DFT results

| Compound | System | Method | Remark | Mean optical permittivity |
|---|---|---|---|---|
| P21/c monoclinic phase of Hf₀.₅Zr₀.₅O₂ with Ge dopants on 6.25% of cation sites and Ce co-dopants on 6.25% | σ = 0, single SQS configuration, Hf₁₄Zr₁₄Ge₂Ce₂O₆₄ | r2SCAN+rVV10 | not checked against measurements | 4.81 |
| polar Pca2₁ HfO₂ with cation-site fractions of 12.5% Al and 6.25% Mo | σ = 0, single SQS configuration, Hf₂₆Al₄Mo₂O₆₄ | DFT (r2SCAN) | not checked against measurements | 4.73 |
| Hf₀.₅Zr₀.₅O₂ in the tetragonal P42/nmc phase with 3.12% barium and 6.25% tantalum substitution on the cation sublattice | σ = 0, single SQS configuration, Zr₁₅Hf₁₄Ta₂BaO₆₄ | r2SCAN+rVV10 | not checked against measurements; the tetragonal cell is distorted, and is tetragonal only on average | 4.90 |
| tetragonal (P42/nmc) ZrO2 with S on 1.56% of the anion sites | stress-free, Zr32O63S cell | DFT (LDA) | not checked against measurements | 5.66 |
| polar orthorhombic (Pca21) Hf0.5Zr0.5O2 with Tb on 6.25% of the cation sites and compensating vacancies on 1.56% of the O sites | stress-free, one quasi-random Hf15Zr15Tb2O63 cell | DFT (r2SCAN) | not checked against measurements | 4.81 |
| tetragonal Hf₀.₅Zr₀.₅O₂ in P42/nmc with Sr at 3.12% of the cation sites, compensating O vacancies at 1.56% and non-compensating O vacancies at 1.56% of the O sites | σ = 0, single SQS configuration, Zr₁₆Hf₁₅SrO₆₂ | DFT (PBEsol) | not checked against measurements; the tetragonal cell is distorted, and is tetragonal only on average | 5.58 |
| tetragonal (P42/nmc) HfO2 with C on 1.56% of the anion sites and compensating vacancies on 1.56% of the O sites | stress-free, Hf32CO62 cell | r2SCAN+rVV10 | not checked against measurements; the tetragonal cell is distorted, and is tetragonal only on average; the cell is held, and may deform if free; the atoms moved further after the cell was relaxed, which leaves some stress | 4.84 |
| ZrO₂ in the tetragonal P42/nmc phase with 3.12% strontium and 6.25% niobium substitution on the cation sublattice | σ = 0, single SQS configuration, Zr₂₉Nb₂SrO₆₄ | DFT (r2SCAN) | not checked against measurements | 5.10 |
| polar Pca2₁ Hf₀.₅Zr₀.₅O₂ with cation-site fractions of 6.25% Sr and 12.5% Ta | σ = 0, single SQS configuration, Hf₁₃Zr₁₃Ta₄Sr₂O₆₄ | DFT (r2SCAN) | not checked against measurements | 4.89 |
| monoclinic (P21/c) Hf0.5Zr0.5O2 with La on 12.5% of the cation sites and Mo on 6.25% of the cation sites | stress-free, one quasi-random Hf13Zr13La4Mo2O64 cell | DFT (PBEsol) | not checked against measurements; the monoclinic phase is strongly distorted | 5.30 |
| tetragonal (P42/nmc) HfO2 with Al on 6.25% of the cation sites and W on 3.12% of the cation sites | stress-free, one quasi-random Hf29Al2WO64 cell | DFT (PBEsol) | not checked against measurements; the tetragonal cell is distorted, and is tetragonal only on average | 5.07 |
| Tb-doped m-ZrO₂ (P21/c), 12.5 cat% Tb, with 3.12% compensating O vacancies | σ = 0, single SQS configuration, Zr₂₈Tb₄O₆₂ | DFT (LDA) | not checked against measurements | 5.13 |
| t-ZrO₂:Tb (P42/nmc) with 18.8% Tb on the cation sublattice and 4.69% charge-compensating V_O on the O sublattice | σ = 0, single SQS configuration, Zr₂₆Tb₆O₆₁ | DFT (PBEsol) | not checked against measurements; the tetragonal cell is distorted, and is tetragonal only on average; nearer to cubic than to tetragonal | 5.34 |
| polar Pca2₁ HfO₂ with cation-site fractions of 6.25% Sc and 6.25% P | σ = 0, single SQS configuration, Hf₂₈Sc₂P₂O₆₄ | DFT (LDA) | not checked against measurements | 5.03 |
| tetragonal P42/nmc HfO₂ with N occupying 3.12% of anion sites and compensating V_O on 1.56% of O sites | pseudomorphic to the polar phase's (001) plane biaxially strained by -2%, adopting its own minimum-energy orientation, Hf₃₂O₆₁N₂ cell | DFT (LDA) | not checked against measurements; the tetragonal cell is distorted, and is tetragonal only on average | 5.29 |
| P21/c monoclinic phase of Hf₀.₅Zr₀.₅O₂ with Mg dopants on 6.25% of cation sites and W co-dopants on 6.25% | σ = 0, single SQS configuration, Hf₁₄Zr₁₄Mg₂W₂O₆₄ | hybrid DFT (HSE06) | not checked against measurements | 4.43 |
| yttrium and gadolinium co-doped monoclinic ZrO₂ (P21/c) on 3.12% and 3.12% of cation sites respectively, with 1.56% of O sites vacant for charge compensation | σ = 0, single SQS configuration, Zr₃₀YGdO₆₃ | DFT (LDA) | not checked against measurements | 5.19 |
| tetragonal (P42/nmc) ZrO₂ doped with 6.25 at.% Sn (cation basis) | epitaxially strained to the (111) plane of the polar phase at +2% biaxial strain, in its own lowest-energy orientation, single Zr₃₀Sn₂O₆₄ SQS | DFT (LDA) | not checked against measurements; the tetragonal cell is distorted, and is tetragonal only on average | 5.47 |
| polar orthorhombic (Pca21) Hf0.5Zr0.5O2 with Ca on 3.12% of the cation sites and Ta on 6.25% of the cation sites | stress-free, one quasi-random Zr15Hf14Ta2CaO64 cell | DFT (r2SCAN) | not checked against measurements | 4.89 |
| HfO₂ in the monoclinic P21/c phase with La on 12.5% of the cation sites and charge-compensating O vacancies on 3.12% of the O sites, with layer-by-layer dopant filling of adjacent cation planes normal to the polar phase's a axis | Hf₂₈La₄O₆₂ supercell, zero stress | r2SCAN+rVV10 | not checked against measurements | 4.54 |
| tetragonal (P42/nmc) ZrO2 with Mg on 6.25% of the cation sites and Mo on 6.25% of the cation sites | stress-free, one quasi-random Zr28Mg2Mo2O64 cell | DFT (LDA) | not checked against measurements; the tetragonal cell is distorted, and is tetragonal only on average; the cell is held, and may deform if free | 5.61 |
| t-Hf₀.₅Zr₀.₅O₂:Pr (P42/nmc) with 12.5% Pr on the cation sublattice and 3.12% charge-compensating V_O on the O sublattice | σ = 0, single SQS configuration, Hf₁₄Zr₁₄Pr₄O₆₂ | DFT (r2SCAN) | not checked against measurements; the tetragonal cell is distorted, and is tetragonal only on average; the atoms moved further after the cell was relaxed, which leaves some stress | 4.82 |
| P21/c monoclinic phase of HfO₂ with Mg dopants on 3.12% of cation sites and Ta co-dopants on 6.25% | σ = 0, single SQS configuration, Hf₂₉Ta₂MgO₆₄ | DFT (PBEsol) | not checked against measurements | 4.99 |
| monoclinic (P21/c) HfO2 with Sc on 9.38% of the cation sites and V on 9.38% of the cation sites | stress-free, one quasi-random Hf26Sc3V3O64 cell | r2SCAN+rVV10 | not checked against measurements | 4.95 |
| HfO₂ in the tetragonal P42/nmc phase with 9.38% lanthanum and 9.38% vanadium substitution on the cation sublattice | σ = 0, single SQS configuration, Hf₂₆La₃V₃O₆₄ | DFT (PBEsol) | not checked against measurements; the tetragonal cell is distorted, and is tetragonal only on average | 5.35 |
| polar orthorhombic (Pca21) HfO2 with Y on 12.5% of the cation sites, Ge on 6.25% of the cation sites and compensating vacancies on 3.12% of the O sites | stress-free, one quasi-random Hf26Y4Ge2O62 cell | hybrid DFT (HSE06) | not checked against measurements | 4.24 |
| Ho-doped m-HfO₂ (P21/c), 6.25 cat% Ho, with 1.56% compensating O vacancies | σ = 0, single SQS configuration, Hf₃₀Ho₂O₆₃ | DFT (PBEsol) | not checked against measurements | 4.87 |
| monoclinic P21/c Hf₀.₂₅Zr₀.₇₅O₂ doped with 6.25% Si on the cation sites | σ = 0, single SQS configuration, Zr₂₃Hf₇Si₂O₆₄ | DFT (PBEsol) | not checked against measurements | 5.09 |
| polar Pca2₁ HfO₂ with cation-site fractions of 3.12% Ca and 6.25% Ta | σ = 0, single SQS configuration, Hf₂₉Ta₂CaO₆₄ | r2SCAN+rVV10 | not checked against measurements | 4.77 |
| undoped tetragonal Hf₀.₅Zr₀.₅O₂ (P42/nmc) with charge-uncompensated vacancies on 3.12% of O sites | epitaxially strained to the (001) plane of the polar phase at -2% biaxial strain, in its own lowest-energy orientation, single Hf₁₆Zr₁₆O₆₂ SQS | DFT (LDA) | not checked against measurements | 6.00 |
| P21/c monoclinic phase of Hf₀.₅Zr₀.₅O₂ with La dopants on 9.38% of cation sites and P co-dopants on 9.38% | σ = 0, single SQS configuration, Hf₁₃Zr₁₃La₃P₃O₆₄ | DFT (PBEsol) | not checked against measurements | 4.85 |
| ZrO₂ in the tetragonal P42/nmc phase with 9.38% gallium and 9.38% vanadium substitution on the cation sublattice | σ = 0, single SQS configuration, Zr₂₆Ga₃V₃O₆₄ | DFT (r2SCAN) | not checked against measurements; the tetragonal cell is distorted, and is tetragonal only on average | 5.12 |